crystal; case; method; remark; initial-state Ga 1s core-level binding energy shift relative to the Ga average in the defect-free film [eV]; initial-state gallium 1s core-electron binding energy minus that of the same atom without the defect [eV]
amorphous multicomponent oxide with In, Ga and Zn cations in a mole ratio of 2:1:3; "Ga atom (bonded to 4 O; 2.38 Å from the defect) at interstitial H (charge +1; as a hydroxyl; nearest metals Ga at 2.4 Å, In at 2.6 Å, In at 2.7 Å, In at 2.8 Å and In at 3.1 Å)"; r²SCAN; "not checked against measurements; a learned potential made the glass; without the cell's charged background, about 0.2 eV higher per unit of positive charge; with the core hole its sign may differ"; 0.09; 0.22